substrate-free HfO2 film 8 cation layers thick, cut parallel to the (011) plane of the monoclinic P21/c crystal, +3% in-plane biaxial strain, unpassivated by r²SCAN+rVV10 (remark: not checked against measurements) -> layer-resolved ECoN averaged over both slab faces, cation layer 1 from the surface 5.0, layer-resolved ECoN averaged over both slab faces, cation layer 2 from the surface 6.3, layer-resolved ECoN averaged over both slab faces, cation layer 3 from the surface 6.5, layer-resolved ECoN averaged over both slab faces, cation layer 4 from the surface 6.6
substrate-free Hf0.5Zr0.5O2 film 2 cation layers thick, cut parallel to the (001) plane of the tetragonal P42/nmc crystal, indexed on a 3.6 × 3.6 × 5.2 Å cell, Hf and Zr in alternate planes, in-plane lattice relaxed, with areas as cut, bare, held to its symmetry by r²SCAN+rVV10 (remark: not checked against measurements; keeps its phase only while its symmetry is held) -> layer-resolved ECoN averaged over both slab faces, cation layer 1 from the surface 4.9
substrate-free ZrO2 film 8 cation layers thick, cut parallel to the (100) plane of the tetragonal P42/nmc crystal, indices for (a, b, c) = (3.6, 3.6, 5.2) Å, 1 H2O(ads) per 37 Å² on each side by r²SCAN+rVV10 (remark: not checked against measurements; it may have no barrier to the lower form; only metastable) -> layer-resolved ECoN averaged over both slab faces, cation layer 1 from the surface 5.8, layer-resolved ECoN averaged over both slab faces, cation layer 2 from the surface 6.9, layer-resolved ECoN averaged over both slab faces, cation layer 3 from the surface 6.4, layer-resolved ECoN averaged over both slab faces, cation layer 4 from the surface 6.55